Simulation summary

According to HSE06, RbNa2Ag3P2 (R-3m) has a calculated band-gap energy of 1.13 eV.
At the r2SCAN level, Lu2YS4 (Cmmm) shows a calculated band-gap energy of 0.00 eV.